[r2SCAN+rVV10] fluorine-passivated Ge(100)-2×1 surface with one fluorine atom on each dimer atom, etch step (*Ge)GeF3 + HF(g) → *GeH + GeF4(g) (HF breaking the last Ge-Ge back bond; once the site has reacted with 2 F2), in-plane cell area of 1.28 nm² (remark: may include the relief of strain in an etched pit): ZPE contribution to the overall reaction energy (reactants and products both separated) = -0.01 eV